Calculated properties

Formula	System	Functional	Remark	Quadrupole coupling C_Q of ¹⁷O [MHz]
amorphous InGaZnO4 (cooled at 270 K/ps)	O atom (bonded to 1 Ga and 2 Zn; 3.07 Å from the defect) at an O vacancy holding two H (charge +2; as one H on metal and a hydroxyl; the missing O was bonded to 2 In, 1 Ga and 1 Zn; nearest metals Ga at 1.7 Å, Zn at 2.2 Å, In at 2.3 Å, In at 2.3 Å and In at 3.7 Å)	LAK on r2SCAN geometries	such values missed their lab check; a learned potential made the glass	4.92